First-principles data

amorphous ternary oxide containing indium and gallium in a mole ratio of 1 to 1, O atom (bonded to 2 In and 1 Ga; 3.06 Å from the defect) at an O vacancy (charge +2; the missing O was bonded to 1 In and 2 Ga; nearest metals Ga at 1.8 Å, In at 2.3 Å, Ga at 2.7 Å, Ga at 2.8 Å and In at 3.2 Å) by HSE06 on r2SCAN geometries (remark: such values missed their lab check; a learned potential made the glass; includes a lasting rearrangement of the glass) => electric quadrupole coupling constant C_Q of the O-17 nucleus 4.69 MHz
TiN(111) surface with 1 ML of F at the lattice positions of the next N layer, reaction Ru(tmm)(CO)3 → Ru(tmm)(CO)2* + CO (Ru(tmm)(CO)3 = tricarbonyl(trimethylenemethane)ruthenium), 0.93 nm² cell by RPBE//r2SCAN+rVV10 (remark: not checked against measurements) => energy of the separated products relative to the separated reactants 2.14 eV
silicon-I, substitutional Cu (Cu_Si), charge +1, spin 1, about C3v symmetry, nucleus: Si with 4 Si at 2.35 to 2.38 Å, 5.87 Å from the atom with the most spin, mean of 3 alike by DD-PBE0 on HSE06 geometries (remark: the ground state is unsure; the isotropic part lacks core polarization) => ²⁹Si Fermi contact term -4.45 MHz, A_dip(²⁹Si) (A∥ = A_iso + 2A_dip) -1.68 MHz
tetragonal CaAg2Ge2 (space group No. 139), r2SCAN structure by r2SCAN + SOC => v_F (Fermi-surface average) 9.32 ×10⁵ m/s
amorphous ternary oxide containing indium and zinc in a mole ratio of 1 to 3, In atom (bonded to 5 O; 2.71 Å from the defect) at an O vacancy holding one H (charge +1; as H on metal; the missing O was bonded to 2 In and 1 Zn; nearest metals Zn at 1.8 Å, In at 2.1 Å, Zn at 2.7 Å, In at 2.7 Å and Zn at 2.9 Å) by LAK on r2SCAN geometries (remark: such values missed their lab check, which had only other elements; a learned potential made the glass; includes a lasting rearrangement of the glass) => QCC C_Q for In-115 211 MHz
gaseous MoCp(NH2)2, name: diamido(cyclopentadienyl)molybdenum by PBE0-D3(BJ)//ωB97X-D3(BJ) (remark: not checked against measurements; a ground state's spin is unsure) => vertical ionisation energy (VIE) 6.22 eV, adiabatic IP 5.88 eV, vertical electron affinity EA_v 0.13 eV, adiabatic EA 0.31 eV, anion vertical electron detachment energy (VEDE) 0.34 eV
tetragonal (P42/nmc) Hf0.5Zr0.5O2:Ca with Ca at a cation-site fraction of 6.25% and compensating V_O at an O-site fraction of 3.12%, stress-free, one quasi-random Hf15Zr15Ca2O62 cell by DFT (PBEsol) (remark: not checked against measurements; the tetragonal cell is distorted, and is tetragonal only on average) => tr(ε_∞)/3 5.21
O vacancy in an a-Al2O3 stack contacted on both sides by TiN(001) electrodes, 7.1 Å from the electrode's outer plane at interface 1, in the amorphous Al2O3, at a site bonded to 3 Al, 8.6×10¹³ per cm² by LAK (remark: one site in one model; includes a wider rearrangement of the stack; not checked against measurements) => defect formation energy for electrons exchanged with the electrode Fermi level, with respect to O2 molecules 5.31 eV, scavenging energy to move this site's O into the electrode (negative if favourable), on an inner site of the electrode's N, which is pushed towards the interface or into it 5.88 eV, O scavenging energy, site to pre-existing electrode N vacancy (negative if favorable) 0.82 eV, energy to move O from this site to the nearer interface (negative if favorable) 0.15 eV
bare Ru(0001), Cl atom (bonded to Si, and to Ru of the surface) of intact adsorbed SiMe3Cl, coverage 0.99 per nm² by r2SCAN on r2SCAN+rVV10 geometries (remark: at best metastable, as a reacted form is lower) => Bader effective charge of chlorine in the ground state -0.74 e, final-state partial charge on Cl from Bader analysis, including the charge of the core hole -0.12 e, number of electrons gained by the adsorbate on core-hole formation from Bader analysis, which overestimates the charge transfer 0.37
gas-phase reaction SiBr2(CH3)2 → SiBr(CH2)(CH3) + HBr by ωB97M(2)//PBE0-D3(BJ) (remark: not checked against measurements) => ΔH_rxn at 298 K 326.5 kJ/mol
amorphous HfO2 with 6.7×10¹⁴ OH/cm², reaction [C6H5N]H* + HfCp2Me2 → [C6H5N]Hf(C5H5)2Me* + CH4 (HfCp2Me2 = bis(cyclopentadienyl)dimethylhafnium) at a full inhibitor layer of aniline (bound by aniline + OH* → C6H6N* + H2O; 4.2 per nm²), less one molecule per cell,, 1.19 nm² cell by ωB97M-V//r2SCAN+rVV10 (remark: not checked against measurements; one patch of a glass that a learned potential made) => TS energy relative to separated reactants 0.77 eV, energy barrier with respect to the adsorbed state 1.69 eV, reaction energy before product desorption, relative to the separated reactants -0.34 eV, energy of the separated products relative to the separated reactants -1.04 eV
unsupported (100) nanosheet comprising 6 cationic layers of antipolar Pbca-Hf0.5Zr0.5O2, indexed on a 10.0 × 5.2 × 5.1 Å cell, Hf and Zr in alternate planes, with 2 H2O taken up on each face per 27 Å² cell by r2SCAN on r2SCAN+rVV10 geometries (remark: not checked against measurements; sensitive to the arrangement of H) => unsigned vacuum potential jump ΔV_vac between opposite faces 0.00 eV
gas-phase reaction MgEt2 → MgHEt + C2H4 by transition-state theory on CCSD(T)//PBE0-D3(BJ) (remark: not checked against measurements) => log10 of the HPL rate constant k∞ in s⁻¹ at 200 °C -2.8, log10 of the HPL rate constant k∞ in s⁻¹ at 300 °C -0.1, log10 of the HPL rate constant k∞ in s⁻¹ at 400 °C 1.9
L21 ScPd2In, r2SCAN structure by DFT (PBEsol) (remark: the lattice has imaginary phonons at 295 K in one or more functionals) => v_F (Fermi-surface average) 6.65 ×10⁵ m/s
oxygen vacancy with incorporated hydrogen near the interface between amorphous Al2O3 and the amorphous InGaZnO4 beneath it, 0.2 Å into the amorphous InGaZnO4 from interface 1 by HSE06 hybrid DFT (remark: one site in one model; one charge is only metastable; the passivant doesn't stay bonded at the defect; its depth differs with its charge; this method missed its lab check) => (+3/+2) charge transition level above the VBM of amorphous InGaZnO4 3.93 eV
[HfCl(OH)(H2O)6]²⁺(aq), dodecahedral, singlet by B3LYP-D4/C-PCM with no outer waters => r(Hf–Cl) 2.512 Å, r(Hf-OH) 1.985 Å, shortest Hf–OH2 bond length 2.267 Å, length of the longest hafnium–water bond 2.365 Å
gas-phase reaction Cu(allyl)2 → Cu(allyl) + allyl by r2SCAN-D4//PBE0-D3(BJ) (remark: not checked against measurements) => BDE_298 174.3 kJ/mol
wurtzite GaN (space group P63mc), interstitial O, charge 0, atom: Ga with 1 O at 1.81 Å and 3 N at 1.91 to 1.94 Å, 1.8 Å from the defect by r2SCAN ΔSCF (remark: such values missed their lab check, which had only other elements) => Ga 2p core-level shift relative to the perfect crystal 0.03 eV, initial-state contribution to the Ga 2p core-level shift relative to the perfect crystal 0.00 eV, final-state contribution to the Ga 2p core-level shift relative to the perfect crystal 0.03 eV
clean (110) surface of tungsten, bis(tert-butylimido)bis(dimethylamido)molybdenum adsorbed on a full inhibitor layer of bis(dimethylamino)dimethylsilane (bound by SiMe2(NMe2)2 → SiC4H12N* + C2H6N*; 1.3 per nm²), 1.48 nm² cell by optB88-vdW//r2SCAN+rVV10 (remark: not checked against measurements) => energy change on adsorption of the intact molecule (negative if bound) -0.98 eV
bixbyite indium oxide (space group No. 206), F dopant on an O site next to a vacancy on the O sublattice (F_O–V_O), charge +1 by r2SCAN meta-GGA (remark: such values missed their lab check) => initial-state O 1s core-level binding energy shift relative to the pristine crystal for an atom 4.2 Å from the defect center 0.59 eV, initial-state O 1s core-level binding energy shift relative to the pristine crystal for an atom 4.4 Å from the defect center 0.53 eV
α-cristobalite SiO2(101) slab with 4.9 Si-H terminations per nm² of surface, butanethiol adsorbed, 1.63 nm² cell by ωB97M-V//r2SCAN+rVV10 (remark: not checked against measurements) => energy change on adsorption of the intact molecule (negative if bound) -0.47 eV
clean (0001) surface of cobalt, MoCl5 adsorbed on a full inhibitor layer of (dimethylamino)trimethylsilane (bound by SiMe3(NMe2) → SiC5H14N* + ½ H2; 2.0 per nm²), less one molecule per cell,, 1.47 nm² cell, gas at 10 Pa by transition-state theory on r2SCAN+rVV10 (remark: not checked against measurements; with estimated vibrations) => log₁₀ of the equilibrium fractional surface coverage of the undissociated molecule at 400 °C, reactions excluded 0.0
gas-phase ion-pair formation e⁻ + Hdmpd → (CH3)2CCHCCH2⁺ + CH3⁻ + e⁻, parent molecule: 2,4-dimethyl-1,3-pentadiene by ωB97M-V//ωB97X-D3(BJ) (remark: not checked against measurements) => E_th (thermochemical, 0 K) 10.12 eV
RhSi (space group Pnma), Rh on Si's site paired with one Si vacancy by RPBE + transition-state theory with r2SCAN vibrations (remark: the same calculation in r2SCAN missed its lab check on diffusion in compounds; a lower path may exist) => log10(D_defect,a / cm² s⁻¹) at 300 °C -14.7
the gas-phase ligand exchange Nb(CH3)3Cl2 + Al(CH3)3 → Nb(CH3)4Cl + Al(CH3)2Cl by ωB97X-D3(BJ) => Nb-C distance (new bond, first product) 2.16 Å, first-product Mayer bond order for the newly created Nb–C bond 1.09, partial atomic charge (Hirshfeld) on Nb in product 1 0.79 e, Al–Cl internuclear separation for the new bond in the second-listed product 2.11 Å, Mayer bond order (MBO) of the newly formed Al–Cl bond in the second product 1.14, q_Hirshfeld(Al) in product 2 0.58 e
beta-gallium oxide, interstitial Fe (Fe_i), charge +1, 3 unpaired electrons, no free-carrier scattering, averaged over directions by HSE06 (partly with r2SCAN force constants) + T-matrix and Boltzmann transport (remark: the same calculation in r2SCAN missed its lab check on dopants that give free carriers; the defect's scattering is probably a little low; leaves out scattering by the defect's spin or reorientation; rough, as an atom is too loosely held to be harmonic) => phonon thermal conductivity at 300 K and a defect density of 1 × 10¹⁷ cm⁻³ 16.2 W/m-K, phonon thermal conductivity at 300 K and a defect density of 1 × 10¹⁸ cm⁻³ 16.2 W/m-K, lattice thermal conductivity at 300 K for a defect concentration of 1 × 10¹⁹ cm⁻³ 15.5 W/m-K, lattice thermal conductivity at 300 K for a defect concentration of 1 × 10²⁰ cm⁻³ 12.4 W/m-K, 300 K lattice thermal conductivity at a defect density of 1E21 cm-3 6.52 W/m-K
interstitial H near the interface of pseudomorphic Al0.25Ga0.75N on GaN(0001), 5.2 Å into the Al0.25Ga0.75N from interface 2, the N face, (000-1), of GaN against Al0.25Ga0.75N, bonded to 1 Ga + 1 N at charge +1, bonded to 3 Ga at charge -1 by HSE06 hybrid DFT (remark: one site in one model; shallow levels aren't counted) => charge state with minimum formation energy at the GaN VBM 1 e, stable charge state at the CBM of GaN -1 e
amorphous ternary oxide containing indium and zinc in a mole ratio of 1 to 5, O atom (neighbours Zn at 1.94 Å (which has 3 O), Zn at 2.00 Å (4 O), Zn at 2.00 Å (4 O), Zn at 2.09 Å (4 O); 2.35 Å from the defect) at an O vacancy (charge +2; the missing O was bonded to 4 Zn; nearest metals Zn at 2.0 Å, Zn at 2.4 Å, Zn at 2.4 Å, Zn at 2.5 Å and Zn at 3.2 Å) by r2SCAN meta-GGA (remark: not checked against measurements; a learned potential made the glass; includes a lasting rearrangement of the glass; without the cell's charged background, about 0.2 eV higher per unit of positive charge; with the core hole its sign may differ) => O 1s binding energy shift in the initial-state approximation, relative to the O mean in the pristine film 0.48 eV, ΔE_B(O 1s, initial state) with respect to the same site in the defect-free cell 0.74 eV
B at the Σ7 [-111] symmetric tilt boundary with a (321) boundary plane in bcc Mo, one solute atom per 0.93 nm² by RPBE (remark: only its sign in r2SCAN was checked against measurements) => Rice-Wang change in cleavage work per impurity atom (negative when embrittling), impurity at its minimum-energy site on either cleaved surface 0.60 eV
β-Si3N4(0001) with 6.0 NH2 and 6.0 NH per nm², band of the C-H stretch of CH3 bonded to N (the higher in wavenumber of 2 such; 2 modes per cell) at the reacting site after the step N-H* + SiMe2(NMe2)2 → N-SiMe2(NMe2)* + HNMe2, 1.5 nm² cell by r2SCAN+rVV10 (remark: the product may have lower forms) => average length of the stretching bonds 1.099 Å, interatomic force constant along the bond axis, from the Cartesian Hessian 27.8 eV/Å²
amorphous organosilicate dielectric (SiCOH) averaging 0.67 methyl groups per silicon atom (simulated as Si27C18O45H54), reaction Si-CH3 + NH3 → Si-NH2 + CH4 of one molecule with one Si-CH3 bond, at one 1.84 Å bond picked as typical, with the attacked Si bonded to 3 O and 1 C, and the leaving C to 3 H and 1 Si at angles of 109°, 110° and 113° to the bond by r2SCAN on r2SCAN+rVV10 geometries (remark: the same calculation in r2SCAN+rVV10 missed its lab check on reaction energies; the glass is a bond-switching model) => final-state energy relative to the free reactant molecule and pristine glass (by-product in the gas phase, negative if exoergic) -0.75 eV
prereaction complex for the ligand exchange Ta(CH3)3Cl2(g) + BH3(g) → TaH(CH3)2Cl2(g) + BH2CH3(g), singlet by ωB97X-D3(BJ) => entropy relative to the separated reactants at 298 K and 1 bar -159.0 J/(mol K), Ta–B distance for the extra bond between the two reactants 2.77 Å, Mayer bond order of the additional Ta–B bond between the two reactants 0.17, Cl–B distance for the extra bond between the two reactants 1.93 Å, Mayer bond order of the additional Cl–B bond between the two reactants 0.72, Σq_Hirshfeld (atoms of reactant 1) 0.20 e